DFT results

crystal  symmetry  system  theory  result
orthorhombic PdGe  -  -  DFT-LDA  average DOS within approximately ±0.4 eV of the Fermi level 0.281 states/eV per atom
PbZnSe2  -  free-standing 2D crystal, bilayer, 180° twist, Se above a hollow site  rev-vdW-DF2  average DOS within approximately ±0.2 eV of the Fermi level 0.411 states/eV per atom; binding energy per unit area between the two layers 0.519 J m-2
InAl2GaAsPSb2  #1  m/n superlattice, m = 1, n = 1  HSE  theoretical VBM–CBM gap 1.7 eV
MoRuSi  #62  -  HSE  formation enthalpy -0.5 eV atom⁻¹